BN (space group F-43m), Mn on B's site, charge +1, spin 1/2, about D2d symmetry, nucleus: N with 3 B at 1.55 to 1.57 Å and 1 Mn at 1.75 Å, 1.75 Å from the atom with the most spin, mean of 4 alike / r2SCAN on HSE06 geometries (remark: the sign means little, as η is near 1) / ¹⁴N nuclear quadrupole coupling constant: -0.20 MHz
4H-SiC (space group #186), N-S pair (N_{i}–S_{C}), 4H polytype, charge 0, spin 1/2, on the hexagonal site of C, about C1 symmetry / PBEsol on HSE06 geometries (remark: this charge is never the stable one) / total carbon spin population: 0.32 electrons / total nitrogen spin population: 0.00 electrons / total sulfur spin population: 0.02 electrons / total silicon spin population: 0.65 electrons
one V atom on a free-standing octahedral (1T) TiS2 monolayer missing one S atom from its upper face / r2SCAN+rVV10 (remark: this method missed its lab check) / saddle-point energy for passing through, measured from the free-atom limit: -2.76 eV / E_f of the penetration transition state (μ_V = bulk V): 2.16 eV / transition-state energy for passing through the sheet, relative to an adatom on the pristine sheet: 1.94 eV
InGaZnO4 (R3m) with Sr on 6.25% of the Zn sites (7.7×10²⁰ cm⁻³), crystal with Ga and Zn in separate layers, periodic array of neutral dopants, at the undoped r2SCAN lattice, site symmetry m, no spin-orbit coupling / LAK on r2SCAN geometries (remark: not checked against measurements) / change in VBM energy due to doping, with the host atom cores as reference: -0.035 eV / valence-band-edge spectral weight after doping: 90 % / fraction of the valence band edge state on strontium: 0.3 % / shift of the conduction band minimum on doping, referenced to the host atomic cores: 0.050 eV / CBM spectral weight: 97 % / Sr share of the CB edge: 0.3 %
bare InP(110), reaction AsH2C(CH3)3(g) → AsHC(CH3)3* + H* (dissociative adsorption; AsHC(CH3)3 goes to the In atom and H to the P atom) at two top atoms that face each other across a trough (bare In and bare P), 1.47 nm² cell / rev-vdW-DF2//r2SCAN+rVV10 (remark: not checked against measurements) / adsorption energy E_ads of the reactant (negative = exothermic): -0.87 eV / relative energy of the product (non-interacting reactants taken as zero): -0.75 eV
AuAl2 (space group #225), substitutional Ir on the Al site (IrAl) / RPBE on r2SCAN geometries (remark: not checked against measurements) / Ir impurity formation energy, referenced to bulk Ir and bulk Al: 1.45 eV
post-reactive complex in the gas-phase reaction of MoH(O)2I with H2 to give MoH2(O)2 and HI, singlet / PBE0-D3(BJ)//ωB97X-D3(BJ) (remark: not checked against measurements) / H − H(separated reactants) at 298 K: 88.5 kJ/mol
TiSi (space group #62), interstitial Au atom (Au_{i}) / RPBE on r2SCAN geometries (remark: not checked against measurements; it pushes an atom of Si off its site) / solution energy of Au relative to bulk Au: 4.05 eV
hydrogen-terminated diamond (111) surface with one H on each surface C, band of the C-H stretch of CH bonded to three C (16 modes per cell), 0.9 nm² cell / GGA-PBEsol / intensity-weighted mean harmonic frequency: 2877 cm-1
β-Si3N4 (space group P63/m), Si on N's site next to interstitial H, on the N site with 3 Si neighbours at a mean 1.73 Å, net spin 0 μB at charge +2 and 1 μB at charge +1, in a metastable form at charge +1 / HISS (remark: one charge is never the lowest (negative U); the pair isn't bound at some charges; this method missed its lab check) / (2+/+) level relative to the valence band maximum: 3.53 eV / (2+/+) level's depth below the conduction band minimum: 3.09 eV
solid Ca(C13H22N)2 (C13H22N has SMILES Cc1c(C)c(CCN(C)C)[c-](C)c1C), molecular crystal, space group R-3c, 6 formula units per primitive cell, hypothetical packing copied from the Ba analogue / rev-vdW-DF2 / mean r(Ca–C): 2.712 Å / mean r(Ca–N): 2.705 Å / smallest intermolecular C–H separation: 2.71 Å / shortest intermolecular carbon–carbon contact distance: 3.36 Å / shortest intermolecular hydrogen–hydrogen contact distance: 2.31 Å
low quartz (SiO2), vacancy-S pair (VO–SO), charge -1, spin 1/2, about C1 symmetry, nucleus: S with 2 Si at 2.07 to 2.15 Å, part of the defect, 2.15 Å from the atom with the most spin / r2SCAN on HSE06 geometries (remark: a lower, rearranged state exists) / e²Qq/h of ³³S: -20.2 MHz / N↑ − N↓ in the atom's Voronoi cell: 0.028 electrons
amorphous 2:1:3 indium-gallium-zinc oxide, In atom (bonded to 5 O; 3.57 Å from the defect) at an O vacancy with one H 2.2 Å away (charge -1; as H on metal; the missing O was bonded to 1 Ga and 2 Zn; the metals nearest to the vacant site are In at 1.6 Å, In at 1.8 Å, Ga at 2.5 Å, Zn at 2.6 Å and Zn at 3.2 Å) / r²SCAN (remark: such values missed their lab check, which had only other elements; a learned potential made the glass; the structure isn't a minimum in HSE06; metals trap two of the electrons, and in HSE06 such forms are almost never as stable as charge +1; includes a lasting rearrangement of the glass) / ¹¹⁵In NQCC (C_Q): -263 MHz / electric field gradient asymmetry parameter: 0.85
In-Zn-O in the amorphous phase (In:Zn at. ratio 2:1), In atom (bonded to 6 O at 2.10 to 2.26 Å), defect-free, quenched sample 5 / HSE06 on r2SCAN geometries (remark: such values missed their lab check, which had only other elements; a learned potential made the glass) / ¹¹⁵In NQCC (C_Q): -184 MHz
bond-breaking step RuOF4* → RuOF3* + fluorine adatom on ruthenium (0001) with a preadsorbed NH density of 7.9 nm⁻², 1.02 nm² cell / harmonic transition-state theory on r2SCAN+rVV10//rev-vdW-DF2 (remark: the same calculation in rev-vdW-DF2 missed its lab check on clean surfaces' barriers; the barrier may be too high, as the path starts above the reactants' lowest state; the layer rearranges into a higher form than its reference, and a lower one may exist; may be too fast, as any rise to the separated fragments isn't counted) / log10 of the unblocked reaction probability per gas-surface encounter at 300 °C (no blocking by the layer): 0.0
the aqueous cleavage of the Si-H bond of SiH3-H by acid hydrolysis with H3O⁺, 3 further explicit waters, etchant at 1 mol/L, direct path with no adduct / LC-ωPBE-D3(BJ)/SMD//B3LYP-D4 (remark: this method missed its lab check; probably too high, as the hydronium must stay beside the bond) / Gibbs free energy of activation ΔG‡ at 25 °C for the greatest climb from the reactants or any previously reached minimum: 131.9 kJ/mol / log10 of the per-bond transition state theory rate in s⁻¹ at 25 °C in 1 M etchant: -10.3
gas-phase proton-transfer ligand exchange between CuI and (CH3)2NNH2 forming Cu(CH3N(CH3)NH) + HI / ωB97M-V//ωB97X-D3(BJ) (remark: this method missed its lab check on transition metals' reaction enthalpies) / ΔrH(298 K): 164.3 kJ/mol / ΔG of reaction at 100 °C and 1 bar: 167.9 kJ/mol / ΔG of reaction at 200 °C and 1 bar: 168.9 kJ/mol / ΔG of reaction at 300 °C and 1 bar: 169.7 kJ/mol / ΔG of reaction at 400 °C and 1 bar: 170.5 kJ/mol
amorphous Ga-Zn oxide (Ga:Zn = 5:1), O atom (bonded to 2 Ga and 2 Zn; 3.72 Å from the defect) at interstitial H (charge +1; as a hydroxyl; nearest metals Ga at 2.4 Å, Ga at 2.4 Å, Ga at 2.4 Å, Ga at 2.5 Å and Ga at 2.9 Å) / LAK on r2SCAN geometries (remark: such values missed their lab check; a learned potential made the glass) / electric quadrupole coupling constant C_Q of the O-17 nucleus: -2.80 MHz
TS2 (AlCl2(H2O)-AsH2 + H3PO4, Al–As cleavage, AlAs cluster model, aq.), 3 further explicit waters, etchant at 1 mol/L, a path on which the metal first binds the new group; at this point: Al-O forms / ωB97M-V/SMD//B3LYP-D4 / Wiberg bond index (WBI) for the Al-As bond to the departing group: 0.52 / IAO-derived charge of the aluminum center: 1.06 e / IAO charge on the leaving As: 0.31 e / Wiberg bond order (WBO) of the forming aluminum–oxygen bond: 0.11
non-crystalline InGaZnO4 formed by cooling at 270 kelvin per picosecond, In atom (bonded to 6 O; 3.76 Å from the defect) (the higher in shift of 2 such) at an O vacancy with one H 4.6 Å away (charge +1; as H on metal; the missing O was bonded to 1 In and 3 Zn; the metals nearest to the vacant site are Zn at 1.9 Å, Zn at 2.3 Å, In at 2.6 Å, Zn at 2.9 Å and Ga at 3.2 Å) / r²SCAN (remark: not checked against measurements; a learned potential made the glass; includes a lasting rearrangement of the glass; without the cell's charged background, about 0.2 eV higher per unit of positive charge; with the core hole its sign may differ) / initial-state In 1s core-level shift (CLS) from the mean In binding energy in the defect-free film: -0.09 eV / defect-induced initial-state shift in the In 1s binding energy of the same atom: 0.24 eV
bare Ta(110) slab, C atom (in C2H5Zn; bonded to 2 H, C and Zn) of reacted ZnEt2 (split into C2H5Zn (on Ta) and C2H5 (on Ta)), coverage 0.81 per nm² / r2SCAN ΔSCF on r2SCAN+rVV10 geometries (remark: not checked against measurements; other products may be lower; a charge-transfer final state, so the main line may lie higher) / core-level C 1s binding-energy shift (relative to C bonded to 2 H, C and Zn in gaseous ZnEt2, after adding the adsorbate-free surface's work function): -1.50 eV / final-state (screening) part of the C 1s shift (relative to C bonded to 2 H, C and Zn in gaseous ZnEt2, after adding the adsorbate-free surface's work function): -2.12 eV
gas-phase reaction AlMeCl2(OH2) → AlMeCl2 + H2O / ωB97M-V//PBE0-D3(BJ) (remark: this method missed its lab check) / Gibbs free energy of reaction at 500 K and 1 bar: 25 kJ/mol / Gibbs free energy of reaction at 700 K and 1 bar: -3 kJ/mol
Ga-Zn-O in the amorphous phase (Ga:Zn at. ratio 1:1), Zn atom (bonded to 4 O; 3.11 Å from the defect) at interstitial H (charge -1; as H on metal; nearest metals Ga at 1.6 Å, Zn at 2.2 Å, Ga at 2.5 Å, Zn at 2.9 Å and Zn at 3.0 Å) / LAK on r2SCAN geometries (remark: such values missed their lab check; a learned potential made the glass; usually not the lowest form at this charge) / C_Q (e²qQ/h) of ⁶⁷Zn: 18.6 MHz
antipolar orthorhombic Pbca Hf0.5Zr0.5O2 with cation fractions of 6.25% barium and 6.25% tungsten, stress-free, one quasi-random Hf14Zr14Ba2W2O64 cell / r²SCAN (remark: not checked against measurements) / shortest cell edge in the pseudocubic setting: 5.083 Å / intermediate pseudocubic lattice parameter: 5.135 Å / longest pseudocubic lattice parameter: 5.271 Å